Simulation summary

Ba2Ti2NF9 (space group P-1) by r²SCANh => calculated smallest direct band-gap energy E$_{g}$,dir 4.36 eV, calculated E$_{g}$^SOC 4.36 eV, crystal density 4.52 g cm⁻³, E$_{hull}$ (compound itself excluded from the hull) 42 meV atom⁻¹
TiFeBiSrO$_{6}$ (space group R3) by r²SCAN+U => calculated smallest direct band-gap energy E$_{g}$,dir 2.76 eV, calculated E$_{g}$^SOC 2.63 eV
HfBeO$_{3}$ (space group R-3c) by hybrid DFT (HSE06) => calculated smallest direct band-gap energy E$_{g}$,dir 6.78 eV
Er$_{2}$SiO$_{4}$Se (space group Pbcm) by hybrid DFT (HSE06) (remark: 4f levels left out) => calculated smallest direct band-gap energy E$_{g}$,dir 3.72 eV
hexagonal Cs3TaO4 (space group P63mc, #186) by PBE0 => calculated smallest direct band-gap energy E$_{g}$,dir 5.00 eV, crystal density 4.77 g cm⁻³, E$_{hull}$ (compound itself excluded from the hull) 18 meV atom⁻¹
Co$_{2}$CaSrN$_{2}$ (space group P4/mmm) by hybrid DFT (HSE06) => calculated smallest direct band-gap energy E$_{g}$,dir 0.81 eV
ZnMg$_{3}$S$_{4}$ (space group P3m1) by hybrid DFT (HSE06) => calculated smallest direct band-gap energy E$_{g}$,dir 3.89 eV, crystal density 2.51 g cm⁻³, E$_{hull}$ (compound itself excluded from the hull) 20 meV atom⁻¹
SnBi$_{2}$Te$_{4}$ (space group R-3m) by hybrid DFT (HSE06) => calculated smallest direct band-gap energy E$_{g}$,dir 0.79 eV
Be$_{6}$SiO$_{8}$ (space group Pmn2$_{1}$) by hybrid DFT (HSE06) => calculated smallest direct band-gap energy E$_{g}$,dir 8.49 eV
InYTe$_{2}$ (space group R-3m) by hybrid DFT (HSE06) => calculated smallest direct band-gap energy E$_{g}$,dir 1.24 eV, calculated E$_{g}$^SOC 0.16 eV
Au$_{3}$Sc$_{3}$Sb$_{4}$ (space group I-43d) by HSEsol => calculated smallest direct band-gap energy E$_{g}$,dir 1.09 eV, crystal density 9.34 g cm⁻³, E$_{hull}$ (compound itself excluded from the hull) 5 meV atom⁻¹
Ir$_{2}$SrO$_{4}$ (space group P2$_{1}$/m) by hybrid DFT (HSE06) => calculated smallest direct band-gap energy E$_{g}$,dir 3.30 eV
Ac3SbO3 (space group Pnma) by hybrid DFT (HSE06) => calculated smallest direct band-gap energy E$_{g}$,dir 1.09 eV
Al$_{4}$Ga$_{2}$Sb$_{3}$As$_{3}$ (space group I-42d) by hybrid DFT (HSE06) => calculated smallest direct band-gap energy E$_{g}$,dir 1.67 eV
MoK$_{3}$O$_{4}$ (space group Pnma) by r²SCAN+U => calculated smallest direct band-gap energy E$_{g}$,dir 1.94 eV, calculated E$_{g}$^SOC 1.62 eV
MgOs2O6 (space group C2/m) by hybrid DFT (HSE06) => calculated smallest direct band-gap energy E$_{g}$,dir 2.07 eV